Computed values

| formula | case | functional | remark | ΔEa,app (covered − clean), with gas-phase reference states [eV] |
|---|---|---|---|---|
| dissociation of adsorbed CH₃OH into adsorbed CH₃O and H on Mo(321) with 1.2 preadsorbed ethylbenzene molecules per nm² | 1.67 nm² cell, PhEt: ethylbenzene | rev-vdW-DF2 | this method missed its lab check on clean surfaces' barriers; the clean surface's cell may differ in width | 0.08 |
| the reaction (CH3)2NNH2* → N(CH3)2* + NH2* on Ru(0001) precovered with 1.3 dmbd per nm² | 1.59 nm² cell, dmbd: 2,3-dimethylbutadiene | rev-vdW-DF2 | this method missed its lab check on clean surfaces' barriers; the clean surface's cell may differ in width | 0.33 |
| formation of CH₃N(CH₂)NH₂* and H* from (CH₃)₂NNH₂* on the Rh(111) slab with EtCp preadsorbed at a surface density of 1.9 nm⁻² | in-plane cell area 1.57 nm² | optB88-vdW//rev-vdW-DF2 | the same calculation in rev-vdW-DF2 missed its lab check on clean surfaces' barriers; the clean surface's cell may differ in width | 0.48 |
| Ir(acac)(CO)₂* → Ir(CO)₂* + acac* on Ir(111)/CO (5.6 CO per nm²) | 1.61 nm² cell, acac: acetylacetonate | r2SCAN+rVV10//rev-vdW-DF2 | the same calculation in rev-vdW-DF2 missed its lab check on clean surfaces' barriers; DFT didn't follow the whole path; it binds differently on the clean surface | 0.67 |